- SrSnO₃ (strontium tin oxide) (Imma, no. 74), -4.5% (001) biaxial strain, out-of-plane dimension fixed: rigid-ion Morse (force field) softest optical mode frequency at q = 0 (negative if unstable) 80.77 1/cm